{"compound": "cubic Ba2TiPtO6", "space_group": "Fm-3m, No. 225", "method": "DFT-LDA", "remark": "doubtful", "hole effective mass (harmonic mean over directions) [m0]": 1.855}
{"compound": "monoclinic HgAlGaSe2", "space_group": "C2/m, No. 12", "method": "mTASK", "hole effective mass (harmonic mean over directions) [m0]": 0.508}
{"compound": "orthorhombic caesium tin chloride (CsSnCl3)", "space_group": "Pnma, No. 62", "method": "HSE", "hole effective mass (harmonic mean over directions) [m0]": 3.201, "largest normal-mode wavenumber at the simulation cell's Brillouin-zone center [cm-1]": 279.8}
{"compound": "Cu2GaBS4", "space_group": "I-4", "method": "MGGAC", "hole effective mass (harmonic mean over directions) [m0]": 1.142}
{"compound": "monoclinic Si2SeS2", "space_group": "Cc, No. 9", "method": "DFT-LDA", "hole effective mass (harmonic mean over directions) [m0]": 1.002}
{"compound": "In2CdF4", "space_group": "I4/mmm", "method": "DFT-LDA", "hole effective mass (harmonic mean over directions) [m0]": 0.561, "G_Hill [GPa]": 24.29, "VRH-averaged elastic modulus E [GPa]": 62.67, "elastic modulus C11 [GPa]": 86.96, "elastic modulus C12 [GPa]": 56.51}
{"compound": "orthorhombic ZnCd3Se2Te2", "space_group": "Amm2, No. 38", "method": "r²SCAN", "hole effective mass (harmonic mean over directions) [m0]": 0.231}
{"compound": "monoclinic Mg4S2SeTe", "space_group": "C2/m, No. 12", "method": "r²SCAN", "remark": "doubtful", "hole effective mass (harmonic mean over directions) [m0]": 0.383}
{"compound": "Na2ScCl5", "space_group": "P4/mmm", "method": "GGA-PBEsol", "remark": "doubtful", "hole effective mass (harmonic mean over directions) [m0]": 1.351}
{"compound": "orthorhombic zinc metasilicate (ZnSiO3)", "space_group": "Amm2, No. 38", "method": "TASK", "remark": "doubtful", "hole effective mass (harmonic mean over directions) [m0]": 1.972}
{"compound": "monoclinic CsRbCdCa2O4", "space_group": "Cm, No. 8", "method": "DFT-LDA", "remark": "doubtful", "hole effective mass (harmonic mean over directions) [m0]": 2.826}
{"compound": "tetragonal MgCdO2", "space_group": "I-42d, No. 122", "method": "DFT-LDA", "hole effective mass (harmonic mean over directions) [m0]": 0.841}